Computed values

With r²SCAN+U, we obtain for Ba3CoTa2O9 (P-3m1) an O 2p orbital occupancy per atom of 5.1 and a DOS-weighted average of E − E_VBM over occupied O 2p states of -2.53 eV.
Calculations on NaMgAsO4 (No. 62) with r2SCAN yield an As 4s orbital occupancy per atom of 0.5, a DOS-weighted average of E − E_VBM over occupied As 4s states of -7.79 eV, an As 4p orbital occupancy per atom of 1.2, a DOS-weighted average of E − E_VBM over occupied As 4p states of -4.26 eV, an O 2p orbital occupancy per atom of 5.1 and a DOS-weighted average of E − E_VBM over occupied O 2p states of -1.95 eV.
With r²SCAN+U, we obtain for ZnMnCr2O6 (No. 146) a Zn 3d orbital occupancy per atom of 9.9, a DOS-weighted average of E − E_VBM over occupied Zn 3d states of -5.10 eV, a Mn 3d orbital occupancy per atom of 4.8, a DOS-weighted average of E − E_VBM over occupied Mn 3d states of -4.50 eV, a Cr 3d orbital occupancy per atom of 4.1 and a DOS-weighted average of E − E_VBM over occupied Cr 3d states of -2.31 eV.
With r2SCAN, we obtain for K2SnSi3O9 (No. 176) a K 3p orbital occupancy per atom of 6.0, a DOS-weighted average of E − E_VBM over occupied K 3p states of -11.38 eV, a Sn 5s orbital occupancy per atom of 0.6, a DOS-weighted average of E − E_VBM over occupied Sn 5s states of -7.02 eV, a Sn 5p orbital occupancy per atom of 0.9 and a DOS-weighted average of E − E_VBM over occupied Sn 5p states of -4.36 eV.
With r2SCAN, we obtain for KMgH2F (P4/mmm) a K 3p orbital occupancy per atom of 6.0, a DOS-weighted average of E − E_VBM over occupied K 3p states of -12.89 eV, a H 1s orbital occupancy per atom of 1.6, a DOS-weighted average of E − E_VBM over occupied H 1s states of -1.87 eV, a F 2p orbital occupancy per atom of 5.8 and a DOS-weighted average of E − E_VBM over occupied F 2p states of -5.03 eV.
Calculations on FeNbTe4 (No. 31) with r²SCAN+rVV10 yield a Te 5p orbital occupancy per atom of 4.2 and an occupied Te 5p band centre relative to EF of -3.19 eV.
Calculations on La3Ir2 (No. 167) with r2SCAN yield a La 5d orbital occupancy per atom of 2.1, an occupied La 5d band centre relative to EF of -2.36 eV, a La 4f orbital occupancy per atom of 0.2, an occupied La 4f band centre relative to EF of -2.15 eV, an Ir 5d orbital occupancy per atom of 8.0 and an occupied Ir 5d band centre relative to EF of -2.51 eV.
With r2SCAN, we obtain for NiRh2Pt9 (No. 123) a Ni 3d orbital occupancy per atom of 8.7, an occupied Ni 3d band centre relative to EF of -2.10 eV, a Rh 4d orbital occupancy per atom of 8.2, an occupied Rh 4d band centre relative to EF of -2.65 eV, a Pt 5d orbital occupancy per atom of 8.9 and an occupied Pt 5d band centre relative to EF of -3.61 eV.
Calculations on LaAg7Al5 (Imm2) with r2SCAN yield an Al 3p orbital occupancy per atom of 2.5 and an occupied Al 3p band centre relative to EF of -3.62 eV.
With r2SCAN, we obtain for YScPd2Al4 (No. 38) an Y 4d orbital occupancy per atom of 2.2, an occupied Y 4d band centre relative to EF of -2.36 eV, a Sc 3d orbital occupancy per atom of 1.7, an occupied Sc 3d band centre relative to EF of -1.74 eV, a Pd 4d orbital occupancy per atom of 9.3 and an occupied Pd 4d band centre relative to EF of -4.00 eV.
Calculations on C4H16Cl4CuN6 (No. 15) with r²SCAN+rVV10 yield a H 1s orbital occupancy per atom of 0.5, a DOS-weighted average of E − E_VBM over occupied H 1s states of -6.43 eV, a Cl 3p orbital occupancy per atom of 5.6 and a DOS-weighted average of E − E_VBM over occupied Cl 3p states of -1.74 eV.
Calculations on Ag3Zn2Ga2 (No. 12) with r2SCAN yield an Ag 4d orbital occupancy per atom of 9.8, an occupied Ag 4d band centre relative to EF of -5.32 eV, a Zn 3d orbital occupancy per atom of 10, an occupied Zn 3d band centre relative to EF of -7.78 eV, a Ga 4s orbital occupancy per atom of 1.4 and an occupied Ga 4s band centre relative to EF of -6.12 eV.
Calculations on Ca2ZnGe2 (C2/m) with r2SCAN yield a Zn 3d orbital occupancy per atom of 10, an occupied Zn 3d band centre relative to EF of -8.02 eV, a Ge 4s orbital occupancy per atom of 1.6, an occupied Ge 4s band centre relative to EF of -8.87 eV, a Ge 4p orbital occupancy per atom of 3.9 and an occupied Ge 4p band centre relative to EF of -2.79 eV.
Calculations on Ba2Pd3ZnSb4 (No. 115) with r²SCAN+rVV10 yield a Ba 5p orbital occupancy per atom of 6.0, an occupied Ba 5p band centre relative to EF of -13.55 eV, a Pd 4d orbital occupancy per atom of 9.4, an occupied Pd 4d band centre relative to EF of -3.16 eV, a Zn 3d orbital occupancy per atom of 10 and an occupied Zn 3d band centre relative to EF of -7.71 eV.
Calculations on Co2Ir (No. 63) with r2SCAN yield a Co 3d orbital occupancy per atom of 7.7, an occupied Co 3d band centre relative to EF of -2.65 eV, an Ir 5d orbital occupancy per atom of 8.1 and an occupied Ir 5d band centre relative to EF of -3.45 eV.
With r2SCAN, we obtain for TlY(SeO4)2 (No. 12) a Tl 6s orbital occupancy per atom of 2.0, a DOS-weighted average of E − E_VBM over occupied Tl 6s states of -1.70 eV, a Tl 6p orbital occupancy per atom of 0.4, a DOS-weighted average of E − E_VBM over occupied Tl 6p states of -2.42 eV, an Y 4d orbital occupancy per atom of 1.1 and a DOS-weighted average of E − E_VBM over occupied Y 4d states of -3.35 eV.
With r2SCAN, we obtain for Sc2Hf2Sn2N (No. 139) a Sn 5p orbital occupancy per atom of 3.2, an occupied Sn 5p band centre relative to EF of -2.62 eV, a N 2p orbital occupancy per atom of 4.1 and an occupied N 2p band centre relative to EF of -5.33 eV.
Calculations on Ba2ZnBi2 (No. 72) with r²SCAN+rVV10 yield a Bi 6p orbital occupancy per atom of 4.8 and a DOS-weighted average of E − E_VBM over occupied Bi 6p states of -1.65 eV.
With r2SCAN, we obtain for Pd2IrTe2 (No. 72) a Pd 4d orbital occupancy per atom of 9.3, an occupied Pd 4d band centre relative to EF of -2.96 eV, an Ir 5d orbital occupancy per atom of 8.0, an occupied Ir 5d band centre relative to EF of -3.36 eV, a Te 5s orbital occupancy per atom of 1.8 and an occupied Te 5s band centre relative to EF of -12.55 eV.
Calculations on La2Rh4BiSb3 (No. 115) with r2SCAN yield a La 5d orbital occupancy per atom of 2.1, an occupied La 5d band centre relative to EF of -2.38 eV, a La 4f orbital occupancy per atom of 0.2, an occupied La 4f band centre relative to EF of -1.73 eV, a Rh 4d orbital occupancy per atom of 8.5 and an occupied Rh 4d band centre relative to EF of -2.58 eV.
Calculations on La3PdGe2 (No. 62) with r2SCAN yield a Ge 4s orbital occupancy per atom of 1.4, an occupied Ge 4s band centre relative to EF of -8.11 eV, a Ge 4p orbital occupancy per atom of 3.0 and an occupied Ge 4p band centre relative to EF of -1.74 eV.
With r2SCAN, we obtain for Cu4AgAu5 (No. 123) a Cu 3d orbital occupancy per atom of 9.8, an occupied Cu 3d band centre relative to EF of -2.54 eV, an Ag 4d orbital occupancy per atom of 9.9, an occupied Ag 4d band centre relative to EF of -4.65 eV, an Au 5d orbital occupancy per atom of 9.8 and an occupied Au 5d band centre relative to EF of -4.77 eV.
With r2SCAN, we obtain for LaYPd4Al2 (No. 187) a Pd 4d orbital occupancy per atom of 9.3, an occupied Pd 4d band centre relative to EF of -3.53 eV, an Al 3p orbital occupancy per atom of 2.1 and an occupied Al 3p band centre relative to EF of -2.90 eV.
With r2SCAN, we obtain for Er2NiAs2 (No. 194) an Er 5d orbital occupancy per atom of 2.1, a Ni 3d orbital occupancy per atom of 9.0, an occupied Ni 3d band centre relative to EF of -1.74 eV, an As 4s orbital occupancy per atom of 1.5, an occupied As 4s band centre relative to EF of -11.35 eV and an As 4p orbital occupancy per atom of 3.9.
Calculations on LiGd(CO3)2 (No. 15) with r2SCAN yield an O 2p orbital occupancy per atom of 4.8 and a DOS-weighted average of E − E_VBM over occupied O 2p states of -3.23 eV.
With r2SCAN, we obtain for BaTiO3 (No. 20) a Ba 5p orbital occupancy per atom of 5.9, a DOS-weighted average of E − E_VBM over occupied Ba 5p states of -10.40 eV, a Ti 3d orbital occupancy per atom of 2.0, a DOS-weighted average of E − E_VBM over occupied Ti 3d states of -3.02 eV, an O 2p orbital occupancy per atom of 5.1 and a DOS-weighted average of E − E_VBM over occupied O 2p states of -2.07 eV.
Calculations on vaterite-type GdBO3 (No. 15) with r2SCAN yield a Gd 5d orbital occupancy per atom of 1.1, a DOS-weighted average of E − E_VBM over occupied Gd 5d states of -2.67 eV, a Gd 4f orbital occupancy per atom of 7.1, a DOS-weighted average of E − E_VBM over occupied Gd 4f states of -2.13 eV, a B 2p orbital occupancy per atom of 1.0 and a DOS-weighted average of E − E_VBM over occupied B 2p states of -5.10 eV.
Calculations on Sr2MnBr6 (No. 14) with r²SCAN+U+rVV10 yield a Mn 3d orbital occupancy per atom of 5.2, a DOS-weighted average of E − E_VBM over occupied Mn 3d states of -3.16 eV, a Br 4p orbital occupancy per atom of 5.7 and a DOS-weighted average of E − E_VBM over occupied Br 4p states of -1.94 eV.
With r2SCAN, we obtain for Ca2Pd3As5 (Ibam) a Pd 4d orbital occupancy per atom of 9.2, an occupied Pd 4d band centre relative to EF of -3.68 eV, an As 4s orbital occupancy per atom of 1.7, an occupied As 4s band centre relative to EF of -11.27 eV, an As 4p orbital occupancy per atom of 3.7 and an occupied As 4p band centre relative to EF of -3.85 eV.
Calculations on CsRbK2OBr2 (I4mm) with r²SCAN+rVV10 yield a Cs 5p orbital occupancy per atom of 5.9, a DOS-weighted average of E − E_VBM over occupied Cs 5p states of -9.19 eV, a Rb 4p orbital occupancy per atom of 6.0, a DOS-weighted average of E − E_VBM over occupied Rb 4p states of -11.91 eV, a K 3p orbital occupancy per atom of 6.0 and a DOS-weighted average of E − E_VBM over occupied K 3p states of -13.75 eV.
With r2SCAN, we obtain for Pd2Sn8Sb (No. 1) a Pd 4d orbital occupancy per atom of 9.3, an occupied Pd 4d band centre relative to EF of -3.63 eV, a Sn 5s orbital occupancy per atom of 1.5, an occupied Sn 5s band centre relative to EF of -7.05 eV, a Sn 5p orbital occupancy per atom of 2.4 and an occupied Sn 5p band centre relative to EF of -3.25 eV.
Calculations on BaCaTiO4 (No. 11) with r2SCAN yield a Ba 5p orbital occupancy per atom of 6.0, a DOS-weighted average of E − E_VBM over occupied Ba 5p states of -10.38 eV, a Ti 3d orbital occupancy per atom of 2.2, a DOS-weighted average of E − E_VBM over occupied Ti 3d states of -2.00 eV, an O 2p orbital occupancy per atom of 5.1 and a DOS-weighted average of E − E_VBM over occupied O 2p states of -1.34 eV.